1. CdCl2-type NiI2, isolated sheet, layer count 4: PBE+D3(BJ) (remark: not the ground state) maximum local spin moment 1.229 μB
2. orthorhombic Ru4CoNiAl6 in Cmmm: r²SCAN maximum local spin moment 0.847 μB
3. tetragonal MnGa2S4 in I-4: RPBE maximum local spin moment 4.455 μB
4. hexagonal Tl2VCS(11-20) in P-6m2, thickness t = 6.9 Å: GGA-PBEsol maximum local spin moment 0.823 μB